With r2SCAN, we obtain for N replacing P adjacent to an interstitial H atom (N_P–H_i) in gallium phosphide GaP (charge -1, C2v symmetry, local vibrational mode: the 6th highest of 6) (remark: the cell may be too small) a ν_harm(¹⁵N) − ν_harm(¹⁴N) for isotopic substitution of the defect N of -10.2 1/cm.